Compound & Functional & Remark & Thermal conductivity at 100 K from Allen-Feldman theory [W/(m K)] & Thermal conductivity at 150 K from Allen-Feldman theory [W/(m K)] & Thermal conductivity at 200 K from Allen-Feldman theory [W/(m K)] & Thermal conductivity at 250 K from Allen-Feldman theory [W/(m K)] & Thermal conductivity at 400 K from Allen-Feldman theory [W/(m K)] & Thermal conductivity at 500 K from Allen-Feldman theory [W/(m K)] \\
\hline
glassy Ge$_{17}$Sb$_{35}$Se$_{48}$ (at.%) & r²SCAN+rVV10 & a learned potential made the glass; this method failed its lab check; its conductivities tend to be low & 0.138 & 0.145 & 0.148 & 0.149 & 0.151 & 0.151 \\